Computed values

At the r2SCAN-D4//ωB97X-D3(BJ) level, the pre-abstraction complex for Zn(C₂H₅)₂ + H → Zn(CH₃CH)(C₂H₅) + H₂ (gas phase) (doublet) (remark: not checked against measurements) shows an enthalpy at 298 K relative to the separated reactants of -89.2 kJ/mol.
According to r2SCAN-D4//ωB97X-D3(BJ), the reactant complex of the gas-phase abstraction Ru(C2H5)Cp(CO)2 + H → Ru(CH3CH)Cp(CO)2 + H2 (doublet) (remark: not checked against measurements) has an enthalpy at 298 K relative to the separated reactants of -1.5 kJ/mol.
According to PW6B95-D3(BJ)//ωB97X-D3(BJ), the reactant complex (RC) for Si(OCH₃)₃(CH₂CH₂CH₃) + SiH₃OH → Si(OCH₃)₂(OSiH₃)(CH₂CH₂CH₃) + CH₃OH in the gas phase (singlet; second reactant: a molecular model of a lone silanol, in its smallest model; surface modeled: silica) (remark: not checked against measurements) has an enthalpy at 298 K relative to the separated reactants of -31.4 kJ/mol.
At the r2SCAN-D4//ωB97X-D3(BJ) level, the reactant complex of the gas-phase ligand exchange Ir(CH2CHCHCH2)Cp + AlH3 → IrH(CH2CHCHCH2) + AlH2Cp (singlet) (remark: not checked against measurements) shows an enthalpy at 298 K relative to the separated reactants of -85.4 kJ/mol.
At the ωB97M-V//ωB97X-D3(BJ) level, the product complex of the gas-phase ligand exchange Ta((CH3)3CN)(N(CH3)2)3 + Si2H6 → TaH((CH3)3CN)(N(CH3)2)2 + CH3N(CH3)SiH2SiH3 (singlet) (remark: not checked against measurements) shows an enthalpy at 298 K relative to the separated reactants of -7.7 kJ/mol.
According to ωB97M-V//ωB97X-D3(BJ), the reactant complex of the gas-phase ligand exchange IrF6 + Al(CH3)3 → Ir(CH3)F5 + Al(CH3)2F (quartet) (remark: not checked against measurements; strong spin-orbit coupling is left out) has an enthalpy at 298 K relative to the separated reactants of -218.9 kJ/mol.
At the r2SCAN-D4//ωB97X-D3(BJ) level, the reactant complex of the gas-phase oxidative addition Ir(EtCp) + HCl → IrH(EtCp)Cl (triplet) (remark: not checked against measurements; strong spin-orbit coupling is left out) shows an enthalpy at 298 K relative to the separated reactants of -88.0 kJ/mol.
At the PBE0-D3(BJ)//ωB97X-D3(BJ) level, the product complex of the gas-phase ligand exchange Al(C2H5)3 + Al(CH3)3 → Al(C2H5)2(CH3) + Al(C2H5)(CH3)2 (singlet) (remark: not checked against measurements) shows an enthalpy at 298 K relative to the separated reactants of -99.7 kJ/mol.
According to r2SCAN-D4//ωB97X-D3(BJ), the reactant-side complex (gas-phase ligand exchange, MoI₄ + Si₂H₆ → MoHI₃ + SiH₃SiH₂I) (triplet) (remark: not checked against measurements) has an enthalpy at 298 K relative to the separated reactants of -4.0 kJ/mol.
According to PBE0-D3(BJ)//ωB97X-D3(BJ), the exit-channel complex of the gas-phase RuOF₄ + AlCl₃ → RuOClF₃ + AlCl₂F ligand exchange (singlet) (remark: not checked against measurements) has an enthalpy at 298 K relative to the separated reactants of -156.5 kJ/mol.
At the r2SCAN-D4//ωB97X-D3(BJ) level, the pre-abstraction complex for SiH(CH₃)₃ + O → SiH(CH₂)(CH₃)₂ + OH (gas phase) (triplet) (remark: not checked against measurements) shows an enthalpy at 298 K relative to the separated reactants of -14.9 kJ/mol.
At the PBE0-D3(BJ)//ωB97X-D3(BJ) level, the initial complex formed between Ni(CO)₃ and SiH₂Cl₂ in the gas phase before the oxidative-addition step that yields Ni(SiH₂Cl)Cl(CO)₃ (singlet) (remark: not checked against measurements) shows an enthalpy at 298 K relative to the separated reactants of -28.2 kJ/mol.
According to ωB97M-V//ωB97X-D3(BJ), the product complex (PC) for MoF₆ + N₂H₄ → Mo(NH₂NH)F₅ + HF (protolysis, gas phase) (singlet) (remark: not checked against measurements) has an enthalpy at 298 K relative to the separated reactants of -78.8 kJ/mol.
According to ωB97M-V//ωB97X-D3(BJ), the reactant complex for the gas-phase reaction of Si(OCH₃)₃(CH₂CH₂CH₃) with Si(OH)₂(OSiH₃)₂ to give Si(OCH₃)₂(CH₂CH₂CH₃)(OSi(OH)(OSiH₃)₂) and CH₃OH (singlet; second reactant: a molecular model of a geminal silanol; surface modeled: silica) (remark: not checked against measurements) has an enthalpy at 298 K relative to the separated reactants of -52.0 kJ/mol.
At the r2SCAN-D4//ωB97X-D3(BJ) level, the exit-channel complex of the gas-phase TiF₄ + SiCl₃ → TiF₃ + SiCl₃F abstraction (doublet) (remark: not checked against measurements) shows an enthalpy at 298 K relative to the separated reactants of -64.0 kJ/mol.
At the ωB97M-V//ωB97X-D3(BJ) level, the initial complex formed between Rh(CH₂CHCH₂)(CO) and SiH₂Cl₂ in the gas phase before the oxidative-addition step that yields RhH(CH₂CHCH₂)(SiHCl₂)(CO) (singlet) (remark: not checked against measurements) shows an enthalpy at 298 K relative to the separated reactants of -104.4 kJ/mol.
According to PBE0-D3(BJ)//ωB97X-D3(BJ), the reactant complex of the gas-phase ligand exchange Ir(acac)(cod) + BH3 → IrH(cod) + BH2OC(CH3)(CHC(CH3)(O)) (singlet; acac: acetylacetonate, cod: 1,5-cyclooctadiene) (remark: not checked against measurements) has an enthalpy at 298 K relative to the separated reactants of -67.8 kJ/mol.
According to ωB97M-V//ωB97X-D3(BJ), the reactant complex of the gas-phase ligand exchange Rh(CH2CHCHCH2)Cp + AlCl3 → Rh(CH2CHCHCH2)Cl + AlCpCl2 (singlet) (remark: not checked against measurements) has an enthalpy at 298 K relative to the separated reactants of -111.2 kJ/mol.
At the PBE0-D3(BJ)//ωB97X-D3(BJ) level, the reactant complex of the gas-phase abstraction Rh(cod)Cp + H → Rh(cyclo[CH2CH2CHCHCH2CHCHCH])Cp + H2 (doublet; cod: 1,5-cyclooctadiene) (remark: not checked against measurements) shows an enthalpy at 298 K relative to the separated reactants of -0.9 kJ/mol.
According to PBE0-D3(BJ)//ωB97X-D3(BJ), the product complex of the gas-phase abstraction PtCl2(CO)2 + H → PtCl(CO)2 + HCl (doublet) (remark: not checked against measurements; strong spin-orbit coupling is left out) has an enthalpy at 298 K relative to the separated reactants of -118.1 kJ/mol.
At the PW6B95-D3(BJ)//ωB97X-D3(BJ) level, the reactant complex of the gas-phase silylation RuF5 + SiH4 → Ru(SiH3)F4 + HF (quartet) (remark: not checked against measurements) shows an enthalpy at 298 K relative to the separated reactants of -69.4 kJ/mol.
According to ωB97M-V//ωB97X-D3(BJ), the reactant complex of the gas-phase reaction Ru(dmbd)(CO)2 + cyclo[NHSiH2NHSiH2] → RuH(cyclo[NSiH2NHSiH2])(dmbd)(CO)2 (singlet; second reactant: a molecular model of a silazane ring of two Si; surface modeled: silicon nitride; dmbd: 2,3-dimethylbutadiene) (remark: not checked against measurements; a structure keeps a stray imaginary mode) has an enthalpy at 298 K relative to the separated reactants of -125.3 kJ/mol.
According to r2SCAN-D4//ωB97X-D3(BJ), the initial complex formed between Ni(PF₃)₃ and NH₃ in the gas phase before the oxidative-addition step that yields NiH(NH₂)(PF₃)₃ (singlet) (remark: not checked against measurements) has an enthalpy at 298 K relative to the separated reactants of -113.2 kJ/mol.
At the PW6B95-D3(BJ)//ωB97X-D3(BJ) level, the product complex of the gas-phase reaction Hf(CH3O)(MeCp)2(CH3) + SiH3OH → Hf(OSiH3)(MeCp)2(CH3) + CH3OH (singlet; second reactant: a molecular model of a lone silanol, in its smallest model; surface modeled: silica) (remark: not checked against measurements) shows an enthalpy at 298 K relative to the separated reactants of -53.8 kJ/mol.